formula	symmetry	case	theory	time at which the potential energy reaches its maximum [fs]	displacement of the primary knock-on atom from its lattice site at maximum potential energy [Å]	minimum Ga–Ga distance reached in the cell [Å]	shortest Ga-Sb interatomic distance in the supercell during the trajectory [Å]	minimum Sb–Sb distance reached in the cell [Å]
GaSb	F-43m	Ga primary knock-on atom (PKA), bonded to 4 Sb, 144-atom cell at 0 K, kicked along [0.34 0.92 -1], 49° from pointing at a bonded neighbour, on a line that passes 1.1 Å from the Ga atom 4.2 Å ahead, one trajectory after a recoil of 6.91 eV	r2SCAN molecular dynamics	235.1	4.14	2.63	2.23	3.31